{"formula": "zinc-blende GaAs", "sg": "F-43m", "case": "vacancy of Ga, charge -1, spin 1, about C3v symmetry, nucleus: As with 3 Ga at 2.44 to 2.46 Å, with the most spin, mean of 3 alike", "xc": "PBEsol on HSE06 geometries", "remark": "probably depends on the cell's size; rough, as it's sensitive to the k-mesh", "quadrupole coupling eQVzz/h of ⁷⁵As [MHz]": 19.5}